Calculated properties

At the optB88-vdW//rev-vdW-DF2 level, Co(tmeda)Cl adsorbed on Al/Co-terminated CoAl(110) (tmeda: tetramethylethylenediamine) (remark: the same calculation in rev-vdW-DF2 missed its lab check; some starts fell apart, so it may be short-lived) shows a formation energy relative to Co(s), CH₄(g), NH₃(g), HCl(g) and H₂(g) of 3.41 eV. According to r2SCAN-D4//ωB97X-D3(BJ), the gas-phase dissociative electron attachment e⁻ + GeI4 → GeI3 + I⁻ (remark: not checked against measurements) has a thermochemical onset at 0 K of -0.84 eV. According to GGA-PBEsol, the band of the symmetric C-H stretch of CH3 bonded to Si (2 modes per cell) at the reacting site after the step O-H* + SiMe3Cl → O-SiMe2Cl* + CH4 on α-cristobalite SiO₂(101) with a single-silanol density of 4.9 nm⁻² (1.6 nm² cell) (remark: the product may have lower forms) has a mean bond length ⟨r⟩ of the stretching bonds of 1.104 angstrom. At the r2SCAN on HSE06 geometries level, interstitial Co in 4H-SiC (P63mc) (4H polytype, charge +1, spin 1, about C3v symmetry, nucleus: Si with 4 C at 1.87 to 1.88 Å, 3.96 Å from the atom with the most spin, mean of 3 alike) (remark: the isotropic part lacks core polarization) shows an isotropic hyperfine interaction with the ²⁹Si nucleus of -18.9 MHz and a silicon-29 dipolar hyperfine coupling constant (A∥ − A_iso)/2 of -2.12 MHz.